Computed values

Dy3EuZn5Si6 in Cmc21; PBE+U; enthalpy of formation: -0.45 eV/atom
Pb₂Ti₂Te₅ in P3̄m1; r²SCAN+rVV10 (remark: doubtful: it includes the strain energy of another functional's geometry); enthalpy of formation: -0.58 eV/atom